First-principles data

[HSE12s] ZrMo2O8 in P-3m1, No. 164, As incorporated on the Mo sublattice (AsMo), doped with 16.7% arsenic: net spin moment of the cell = 1 μB, largest spin moment on one atom = 0.688 μB
[DFT (r2SCAN)] ZnS in Cm, No. 8, Ge incorporated on the S sublattice (GeS) (site 4 of 5), 1 out of 20 (remark: doubtful): net spin moment of the cell = 0.222 μB, largest spin moment on one atom = 0.054 μB
[DFT (PBEsol)] kutnahorite (CaMnC2O6), La incorporated on the Ca sublattice (LaCa), 1 out of 4: net spin moment of the cell = 19 μB, largest spin moment on one atom = 4.358 μB
[DFT (PBEsol)] Eu2H3Cl in P-3m1, neutral Eu vacancy, 24-atom cell: net spin moment of the cell = 47 μB, largest spin moment on one atom = 6.511 μB
[DFT (PBEsol)] CaGa4O7 in C2/c, No. 15, Nb incorporated on the Ca sublattice (NbCa), 1 out of 4 (remark: doubtful: the moment doesn't fit the electron count, so bands are partly filled on this k-mesh): net spin moment of the cell = 1.978 μB, largest spin moment on one atom = 1.075 μB
[r²SCAN+D3(BJ)] NaGaGeO4 in I-4, No. 82, neutral vacant Ge site (VGe), 35-atom simulation cell: net spin moment of the cell = 4 μB, largest spin moment on one atom = 0.855 μB
[hybrid DFT (HSE06)] MnCoNi6 in C2/m, No. 12, neutral vacant Ni site (VNi) (next to 1 Co, 3 Mn and 8 Ni), 32-atom simulation cell (remark: doubtful: the cells may be in different spin or electronic states, so their differences needn't come from the stated change): net spin moment of the cell = 41.27 μB
[HISS] In4Al4PAs7 in R3m, No. 160, neutral vacant As site (VAs) (site 5 of 7), 48-atom simulation cell (remark: doubtful): net spin moment of the cell = 0.500 μB, largest spin moment on one atom = 0.079 μB
[PBEsol+SOC] Ba2PrSbO6 in R-3, neutral Pr vacancy, 40-atom cell (remark: doubtful): net spin moment of the cell = 2.869 μB, largest spin moment on one atom = 1.055 μB, largest orbital moment on one atom, in size = 0.591 μB
[mBEEF] ZnMoO4 in P2/c, Fe substituting for Zn, 1 in 4: net spin moment of the cell = 4 μB, largest spin moment on one atom = 3.645 μB
[rVV10] ICl in Cmcm, No. 63, Se incorporated on the I sublattice (SeI), 1 out of 16 (remark: doubtful: it relaxed to a cell whose proportions differ from the given one's by over 8%): net spin moment of the cell = 1 μB, largest spin moment on one atom = 0.481 μB
[DFT (PBEsol)] Co2TeO3Cl2, Se incorporated on the O sublattice (SeO) (site 2 of 2) in a sheet, 1 out of 12: net spin moment of the cell = 24 μB, largest spin moment on one atom = 2.451 μB
[DFT (PBEsol)] Zn2SiO4 phase II, Mn incorporated on the Zn sublattice (MnZn), 1 out of 12: net spin moment of the cell = 5 μB, largest spin moment on one atom = 4.094 μB
[PBEsol+SOC] BaLa2ZnS5 in I4/mcm, Ce substituting for La, 1 in 8: net spin moment of the cell = 0.908 μB, largest spin moment on one atom = 0.790 μB, largest orbital moment on one atom, in size = 0.750 μB
[DFT (LDA)] rhombohedral InSe, Mn incorporated on the In sublattice (MnIn) (site 2 of 2), 1 out of 14 (remark: doubtful: the moment doesn't fit the electron count, so bands are partly filled on this k-mesh): net spin moment of the cell = 4.25 μB, largest spin moment on one atom = 3.855 μB
[DFT (PBEsol)] LiNbO3-type LiTaO3, Zn incorporated on the Ta sublattice (ZnTa), 1 out of 8: net spin moment of the cell = 3 μB, largest spin moment on one atom = 0.529 μB